Al(CH3CH(CH2)CH3)Cl2 adspecies on the (111) surface of Al/Sc-terminated Al3Sc was studied in detailed balance with unit sticking on RPBE//rev-vdW-DF2 (remark: the same calculation in rev-vdW-DF2 missed its lab check on binding energies), where its log10 of the desorption rate constant in s⁻¹ (200 °C) equals 12.0, its log10 of the desorption rate constant in s⁻¹ (300 °C) equals 12.9 and its log10 of the desorption rate constant in s⁻¹ (400 °C) equals 13.6.
A Ga atom (bonded to 4 O; 3.04 Å from the defect) at interstitial H (charge +1; as a hydroxyl; nearest metals Zn at 2.3 Å, In at 2.6 Å, In at 2.7 Å, In at 2.7 Å and Zn at 3.0 Å) in amorphous In-Ga-Zn-O (In:Ga:Zn = 5:1:3) was studied in r2SCAN (remark: not checked against measurements; a learned potential made the glass; without the cell's charged background, about 0.2 eV higher per unit of positive charge; with the core hole its sign may differ), where its initial-state Ga 1s binding-energy shift (relative to its element's mean in the defect-free film) equals 0.35 eV and its initial-state Ga 1s binding-energy shift (relative to the same atom without the defect) equals 0.15 eV.
Within r2SCAN, an O atom (bonded to 1 In and 3 Zn; 2.53 Å from the defect) (the higher in coupling of 2 such) at interstitial H (charge -1; as H on metal; nearest metals In at 1.9 Å, Zn at 1.9 Å, Zn at 2.4 Å, In at 2.5 Å and Ga at 3.2 Å) in amorphous In-Ga-Zn-O (In:Ga:Zn = 5:1:6) (remark: such values missed their lab check; a learned potential made the glass; usually not the lowest form at this charge) is found to have a quadrupole coupling C_Q of ¹⁷O of 1.21 MHz and a field-gradient asymmetry η of 0.73.
Cl⁻ production by DEA to gas-phase TiHCl3 with TiHCl2 as the neutral fragment was studied in r2SCAN-D4//ωB97X-D3(BJ) (remark: not checked against measurements), where its thermochemical threshold energy at 0 K equals 0.89 eV.
one Mo atom on free-standing graphene with a divacancy whose 4 rim atoms each carry one H was studied in HSE06+rVV10 on r2SCAN+rVV10 geometries (remark: not checked against measurements; a lower state that displaces an atom of the sheet isn't counted), where its barrier to pass through the sheet from its deepest site equals 3.40 eV.
Within r2SCAN, N migration by the interstitial mechanism in diamond cubic Si (space group Fd-3m) (path: the lowest for long-range travel, charge -1) (remark: this method missed its lab check) is found to have a lowest principal value of the saddle's elastic dipole less the ground state's orientation average (positive if it expands the crystal) of -18.3 eV, a middle principal value of the saddle's elastic dipole less the ground state's orientation average (positive if it expands the crystal) of -4.3 eV and a highest principal value of the saddle's elastic dipole less the ground state's orientation average (positive if it expands the crystal) of 7.6 eV.
Within r2SCAN+rVV10, the reaction Ge2H6(g) → GeH3* + GeH3* (dissociative adsorption) at the two atoms of one dimer (bare Ge and bare Ge) on H-terminated Ge0.875Sn0.125(001)-(2×1) apart from the reaction site, pseudomorphically strained to Ge (−1.9%) (2.56 nm² cell) (remark: one random arrangement of the alloy) is found to have a length of the new Ge-Ge bond in the product (shorter of two) of 2.42 Å and a length of the new Ge-Ge bond in the product (longer of two) of 2.42 Å.
Within r2SCAN, substitutional hydrogen on an oxygen site, H_O, in amorphous indium gallium zinc oxide (In:Ga:Zn = 4:2:3) (remark: a learned potential made the glass; not checked against measurements) is found to have a standard deviation over sites of the reaction energy per H of filling the vacancy from H2 gas (charge 0 when empty and +1 when filled, Fermi level at the conduction band minimum) of 0.29 eV and a standard deviation over sites of the reaction energy per H of filling the vacancy from H2 gas (charge +2 when empty and +1 when filled, Fermi level at the conduction band minimum) of 0.31 eV.
Within CCSD(T)//PBE0-D3(BJ), the gas-phase reaction AsH2Ph → AsH + C6H6 (remark: not checked against measurements; the products need a change of spin) is found to have an activation enthalpy at 298 K (one step) of 189.4 kJ/mol.
Off-center H on Cu's site in CuAl2 (space group I4/mcm) was studied in r2SCAN, where its relaxation volume (192-site supercell) equals -3.3 Å³, its distance from the defect atom to the nearest Al atom equals 1.74 Å, its displacement of the H defect atom from the center of its site equals 1.24 Å and its Bader charge of the H defect atom equals -0.96 e.
Within optB88-vdW//rev-vdW-DF2, Rh(CH3)F5* + H* -> RhF5* + CH4* on Rh (111) (remark: the same calculation in rev-vdW-DF2 missed its lab check; the saddle is only one stage's, and another may be higher; a much lower path may exist; DFT didn't follow the whole path) is found to have an activation barrier from the separately adsorbed reactants of 1.24 eV.
1,3-diisopropylimidazol-2-ylidene adsorbed on bare W(110) (1.13 nm² cell) was studied in r2SCAN+rVV10, where its shortest distance from the molecule's C to the surface's W equals 2.13 Å, its shortest distance from the molecule's N to the surface's W equals 2.12 Å, its elongation of the molecule's most stretched C-N bond on adsorption equals 8 % and its net Bader charge of the adsorbed molecule equals -1.22 e.
Within HSE06 on r2SCAN geometries, an In atom (bonded to 5 O; to 6 O without the defect; 3.50 Å from the defect) at interstitial H (charge -1; as H on metal; nearest metals In at 1.8 Å, In at 2.0 Å, Ga at 2.4 Å, In at 2.9 Å and In at 3.5 Å) in amorphous ternary oxide containing indium and gallium in a mole ratio of 3 to 1 (remark: such values missed their lab check, which had only other elements; a learned potential made the glass; usually not the lowest form at this charge; includes a lasting rearrangement of the glass) is found to have a quadrupole coupling C_Q of ¹¹⁵In of -190 MHz.
The reaction O-GaMe2* + H2O → O-GaMe(OH)* + CH4 (co-reactant's ligand exchange; following O-H* + GaMe3 → O-GaMe2* + CH4; the grafted Ga is bonded to two O of the surface) on amorphous InGaZnO4 with 6.9 OH per nm² (1.16 nm² cell) was studied in RPBE//r2SCAN+rVV10 (remark: r2SCAN+rVV10 missed its lab check on barriers; a lower path may exist; one patch of a glass that a learned potential made; other bonds change too; the barrier may be largely the molecule's release from another site), where its activation barrier (from the adsorbed state) equals 1.32 eV, its transition-state energy (relative to the separated reactants) equals 1.12 eV and its reverse barrier (from the adsorbed products) equals 1.54 eV.
Within LAK, a stack of monoclinic HfO2(001) between Ti3AlC(001) electrodes (interface 1) (remark: one small model of the interface; the same calculation in HSE06 failed its lab check) is found to have an electron barrier from the Fermi level to the oxide's CBM of 0.69 eV.
Within r2SCAN+rVV10, TaF5 adsorbed on Ir(111), with a quarter layer of O in fcc hollows (2×2) (coverage 0.98 per nm², intact) (remark: not checked against measurements; counts from the monomer, though the vapour can be largely dimers; a bond of the surface opens) is found to have an adsorption energy (negative if bound) of -1.53 eV.
Interstitial N in zinc-blende GaP (space group F-43m) was studied in r2SCAN with HSE06 band edges (remark: a lower state may be missing), where its zero phonon line (hole capture at charge -1) equals 1.41 eV, its relaxation energy (hole capture at charge -1) equals 0.36 eV, its mean phonon energy (hole capture at charge -1) equals 28 meV, its classical barrier to nonradiative capture (hole capture at charge -1) equals 0.77 eV and its emission width at 300 K (hole capture at charge -1) equals 0.34 eV.
ZrO2 with molybdenum on 12.5% of its cation sites and charge-compensating vacancies on 6.25% of its cation sites, in the polar orthorhombic Pca2_1 phase (stress-free, one quasi-random Zr26Mo4O64 cell, single domain, axis 1 the long one and 3 along the polarization as counted from fluorite) was studied in LDA (remark: not checked against measurements; functionals disagree widely), where its piezoelectric constant e33 equals -1.33 C/m².
Within r2SCAN, Ru at the Σ3 (111)[1-10] symmetric tilt grain boundary in bcc Mo (substituting for Mo, 5.82 solute atoms per nm²) is found to have a shortest Ru-Mo distance of 2.40 Å, a Bader charge of the Ru solute of -1.02 e and an expansion normal to the boundary, relative to the clean one of -0.11 Å.
Within LDA, scandium-doped wurtzite GaN (25% of cation sites) with dopants only in alternate basal planes (stress-free, Ga36Sc12N48 cell, single domain) (remark: the same calculation in r2SCAN+rVV10 missed its lab check) is found to have a piezoelectric constant d33 of 6.5 pm/V, a piezoelectric constant d31 of -2.8 pm/V, a piezoelectric constant d15 of -4.6 pm/V and a piezoelectric constant d33,f of a clamped film (along c) of 4.17 pm/V.
the gas-phase dissociative electron attachment e⁻ + PH(NMe2) → P(NMe2)⁻ + H was studied in B2GP-PLYP-D3(BJ)//ωB97X-D3(BJ) (remark: not checked against measurements), where its thermochemical threshold energy at 0 K equals 2.51 eV.
Within scalar-relativistic MP2, an isolated neutral Cl–Ca atom pair (lowest electronic state found, spin-unrestricted) (remark: unlike r2SCAN's) is found to have a net number of unpaired spins (0.8 Å apart) of 1 and a net number of unpaired spins (1 Å apart) of 1.
The reaction Cl* + H* → HCl(g) (recombinative desorption) at neighbouring atoms of two dimers in one row (Ge-Cl and Ge-H) on otherwise H-covered Si0.75Ge0.25(001)-2×1, strained to the lattice of Si (−1.0%) (2.36 nm² cell) was studied in r2SCAN+rVV10 (remark: not checked against measurements; one random arrangement of the alloy), where its reaction energy (to the separated products) equals 2.42 eV.
Within r2SCAN+rVV10, zinc blende Al0.67Sc0.33N with Mg on 8.33% of the cation sites and Hf on 8.33% of the cation sites (stress-free, one quasi-random Al24Sc16Hf4Mg4N48 cell) is found to have a mean Bader charge of Al of 2.48 e, a mean Bader charge of Sc of 1.86 e, a mean Bader charge of Mg of 1.69 e, a mean Bader charge of Hf of 2.27 e and a mean Bader charge of N of -2.19 e.
Within ωB97M-V//r2SCAN+rVV10, the etch step (*O)3SiF + H2O(g) → (*O)2SiF(OH) + *OH (H2O breaking the Si-O back bond) on OH-covered amorphous SiO2 (4.1 nm⁻²) (at a site where one Si atom starts bonded to F at 1.58, O at 1.60, O at 1.61, O at 1.64 Å, 1.45 nm² cell) (remark: not checked against measurements; one patch of a glass that a learned potential made; one site of one small amorphous model; the reference surface relaxed to a lower form; the surface is metastable, as it has a lower form) is found to have an adsorption energy before reaction (negative if bound) of -0.63 eV, a reaction energy (from the separated reactants to the product) of -1.30 eV and a reaction energy (from the separated reactants to the product, at the best site found) of -1.37 eV.
La substituting for Hf in monoclinic HfO2 (space group No. 14) (charge 0, spin 1/2, about C1 symmetry, nucleus: Hf with 7 O at 2.03 to 2.22 Å, 3.12 Å from the atom with the most spin) was studied in HSE06, where its net spin on the atom (in its Voronoi cell) equals -0.004 electrons and its net d spin on the atom (in its PAW sphere) equals -0.003 electrons.
Within r2SCAN, an In atom (bonded to 6 O at 2.11 to 2.18 Å) in amorphous ternary oxide containing indium and gallium in a mole ratio of 2 to 1 (defect-free, quenched sample 2) (remark: such values missed their lab check, which had only other elements; a learned potential made the glass) is found to have a quadrupole coupling C_Q of ¹¹⁵In of 116 MHz and a field-gradient asymmetry η of 0.69.
the Ag dopant in an asymmetrical Σ9 [1-10] (111)/(-1-15) tilt grain boundary of FCC Cu (substituting for Cu 1.2 Å from the boundary plane, one solute atom per 1.00 nm²) was studied in r2SCAN (remark: this method missed its lab check), where its segregation energy from a substitutional site in bulk Cu (negative if bound) equals -0.32 eV.
an Nb atom inserted into amorphous Ru50Ta50 (relaxed from the largest voids, mean over sites) was studied in RPBE on r2SCAN geometries (remark: the same calculation in r2SCAN missed its lab check; a learned potential made the glass; other atoms move most in some hops; single hops understate the barrier to diffusion), where its barrier of the easiest single hop equals 1.34 eV.
cubic Mg1 O1 (space group No. 225) (in shear on (111) along [-1-12], other stresses relaxed) was studied in HSE06 on r2SCAN geometries (remark: the same calculation in r2SCAN missed its lab check; in r2SCAN an instability sets in before the peak), where its ideal shear strength (estimated at r2SCAN's peak strain) equals 16.5 GPa.
Within ωB97M-V//r2SCAN+rVV10, Hf(OEt)4 adsorbed on 4H-SiC(0001), with one OH on each top Si atom (coverage 0.56 per nm², intact) (remark: not checked against measurements; an idealized termination; counts from the monomer, though the vapour can be largely dimers; at best metastable, as a reacted form is lower in r2SCAN+rVV10) is found to have an adsorption energy (negative if bound) of -1.34 eV.
Mo migration by the vacancy mechanism in Al (space group Fm-3m) (path: the lowest for long-range travel, on Al's site, paired with a vacancy of Al) was studied in RPBE (remark: the same calculation in PBEsol missed its lab check), where its migration volume (positive if pressure raises the barrier) equals 3.4 Å³, its slope of the migration barrier with tensile biaxial strain in the (111) plane (minimum over orientations) equals -47 meV/%, its slope of the migration barrier with tensile biaxial strain in the (111) plane (maximum over orientations) equals 11 meV/%, its slope of the migration barrier with tensile strain under uniaxial stress along [100] (minimum over orientations) equals -77 meV/% and its slope of the migration barrier with tensile strain under uniaxial stress along [100] (maximum over orientations) equals 31 meV/%.